Calculated properties

Q: What does PBEsol give for the (100) URu2Si2 surface (I4/mmm, tetragonal) (thickness t = 6.2 Å) (remark: not the ground state)?
A: The average nearest-neighbour interatomic distance is 2.472 Å, the vertical distance between the film's topmost and bottommost nuclei is 4.235 Å and the smallest interatomic separation is 2.270 Å.

Task: estimate the HSE06 result for the (001) Ra2PdO3 surface (Immm, orthorhombic) (thickness t = 6.7 Å).
Answer: E_surf 0.36 J/m²

Q: What does r2SCAN+D4 give for the neutral V_{B} defect (site 2 of 2) in InAl2B2As5 (P1, triclinic) (pure-element reservoirs, 30-atom supercell)?
A: The energy of formation is 0.83 eV.

Task: estimate the r2SCAN+D3(BJ) result for a nanosheet of CuZnBi (Cmcm, orthorhombic) (layer count 2) (remark: doubtful).
Answer: E_vac − EF 3.97 eV

Task: estimate the LDA result for the (11-20) Li2SrSe2 surface (P-3m1, trigonal) (thickness t = 12.9 Å).
Answer: E_vac − E_CBM 2.41 eV

Task: estimate the HSE06 result for AgInSiSe4 (I-4, tetragonal).
Answer: formation energy from the elements -0.54 eV per atom

Q: What does PBEsol give for the neutral V_{As} defect in LaRhAsO (P4/nmm, tetragonal) (cell size N_atoms = 32)?
A: The density of states within about 0.4 eV of the Fermi energy is 0.355 states/eV per atom.

Q: What does MACE-MPA-0 (machine-learned potential) give for Cu10Zn8InSn (I4/mmm, tetragonal) (remark: doubtful: the cell and its end members may not have kept one structure)?
A: The Cu5Zn4In–Cu5Zn4Sn mixing energy (P4/mmm endmembers as reference) is 0.143 meV/atom.

Q: What does PBEsol give for the W_{Ga} defect in B2 CoGa (Pm-3m, cubic) (substituted fraction x = 1/16)?
A: The energy of substitution is 1.02 eV.

Q: What does HISS give for TiSn3S4Se4 (Pm)?
A: The computed max. energy gap near EF is 0.504 eV and the computed highest occupied to lowest unoccupied eigenvalue gap is 0.504 eV.

Q: What does r2SCAN+SOC give for the (001) surface of InAlPSb (P21/m) (9.7 Å film)?
A: The computed band gap Eg is 0.00 eV.

Task: estimate the MS-PBEl result for a thin (001)-oriented layer of NiCuTe (thickness t ≈ 12 Å (ordered-cell indices), Ag substitution at the outermost Cu sites).
Answer: E_vac − EF 4.05 eV

Q: What does PBEsol give for the (001) surface of In2ZrCl6 (C2/m) (17.2 Å film)?
A: The E_surf is 0.02 J/m².

Q: What does r2SCAN give for the neutral V_{Pd} defect in Pd3Bi2S2 (I2_13, cubic) (cell size N_atoms = 28)?
A: The density of states within about 0.4 eV of the Fermi energy is 0.288 states/eV per atom.

Task: estimate the LDA result for the (100) CuGe2As3 surface (Imm2, orthorhombic) (thickness t = 7.9 Å).
Answer: E_vac − EF 5.03 eV

Q: What does LDA give for PdTl2Br4Cl2 (I4/mmm, tetragonal) (remark: doubtful: the cell and its end members may not have kept one structure)?
A: The PdTl2Cl6–PdTl2Br6 mixing energy (Fm-3m endmembers as reference) is 1.186 meV/atom.

Q: What does HSE06 give for Sb substituting for Te (next to 6 Pb) in PbSnSeTe (R-3m) (1 in 8)?
A: The computed max. energy gap near EF is 0.216 eV and the computed highest occupied to lowest unoccupied eigenvalue gap is 0.000 eV.

Q: What does PBEsol give for a thin (110)-oriented layer of PdNi4 (≈9-Å-thick layer, film plane {100} in the underlying cubic frame, outermost Pd exchanged for Fe)?
A: The E_vac − EF is 4.86 eV.

Q: What does HISS give for the Gd_{Hf} defect in CdI2-type HfS2 (substituted fraction x = 1/9) (remark: doubtful)?
A: The total spin moment per cell is 6.25 Bohr magnetons and the largest local spin magnetic moment μ_spin is 6.974 Bohr magnetons.

Q: What does HSE06 give for Al3InO4 (Amm2, orthorhombic)?
A: The electron effective mass is 0.91 mₑ.

Q: What does optB88-vdW give for Mo2AsP (Pmc2_1, orthorhombic)?
A: The average volume per atom is 16.0 Å^3/atom.

Q: What does r2SCAN give for Ni5Si (Cmmm) (remark: doubtful; without LO-TO splitting)?
A: The highest Γ-point phonon frequency is 333 cm^-1.

Task: estimate the MEAM (force field) result for NiCu5 (P-3m1, trigonal).
Answer: average volume per atom 11.6 Å^3/atom

Task: estimate the GAM result for La3As2S (Immm, orthorhombic).
Answer: average volume per atom 29.5 Å^3/atom

Q: What does EAM (force field) give for TiPtAu7 (Imm2)?
A: The vt (polycrystal) is 1.221 km s⁻¹ and the Debye temperature from elastic constants is 160.6 K.

Q: What does LDA give for PuCoAl (P-62m, hexagonal) (remark: doubtful)?
A: The density of states within about 0.4 eV of the Fermi energy is 2.178 states/eV per atom, the spin polarization around the Fermi energy is 65.86 % and the largest local spin magnetic moment μ_spin is 4.396 Bohr magnetons.

Task: estimate the LDA result for Au substituting for Pd (next to 3 Pb and 6 Yb) in YbPdPb (P-62m) (5.56% Au).
Answer: density of states within about 0.4 eV of the Fermi energy 0.482 states/eV per atom

Task: estimate the PBEsol result for Y5HfN6 (C2/m, monoclinic).
Answer: lowest optical phonon frequency at Γ (imaginary shown as negative) 129.2 cm^-1

Task: estimate the r2SCAN-L result for the (110) MgPtNiAl surface (F-43m, cubic) (thickness t = 12.8 Å).
Answer: density of states within about 0.2 eV of the Fermi energy 0.514 states/eV per atom

Q: What does BEEF-vdW give for Ti3Pd5 (P4/mmm, tetragonal)?
A: The density of states within about 0.4 eV of the Fermi energy is 0.833 states/eV per atom.

Task: estimate the HSE06 result for a (11-20) film of Mg2Pd3Sb (about 9 Å thick (on the ordered crystal's own axes)).
Answer: computed band gap Eg 0.00 eV

Q: What does PET-OMAD-S (machine-learned potential) give for TaNb2Si4Ge2 (P1, triclinic)?
A: The polycrystalline shear modulus in the Voigt-Reuss-Hill approximation is 116.6 GPa, the polycrystalline Young's modulus (Hill) is 282.3 GPa, the highest Γ-point phonon frequency of the simulation cell is 373.6 cm^-1, the TaNb2Ge6–TaNb2Si6 mixing energy (C222 endmembers as reference) is 14.39 meV/atom, the νH is 0.210 and the isotropic aggregate VP is 6.405 km s⁻¹.